Crystal; Symmetry; Method; Lowest optical phonon at the zone centre (negative if imaginary) [cm⁻¹]
triclinic Na2Sb2TeSe3; P1; PET-OMat-S+D3(BJ) (machine-learned potential); 43.27
CdMgSeTe; R3m; LDA; 39.55
orthorhombic Y5P4S; Immm; PET-OMat-S (machine-learned potential); 89.98
monoclinic cesium aluminum gallium sulfide Cs2AlGaS4; C2; GGA-PBEsol; 31.02